First-principles data

At the rev-vdW-DF2 level, the reaction CH3CHCHCH2* → CH2CHCHCH2* + H* on Ru(0001) (remark: not checked against measurements) shows a ΔE of reaction with adsorbates at infinite separation of -0.45 eV.

According to RPBE//r2SCAN+rVV10, the reaction WF4* → WF3* + F* (further dissociation; following WF6 → WF5* + F* and then WF5* → WF4* + F*; the grafted W is bonded to four Mo of the surface) on clean molybdenum (110) surface (1.12 nm² supercell) (remark: not checked against measurements) has a reaction energy of 0.35 eV and a ΔE_rxn, product at the best site found of -0.05 eV.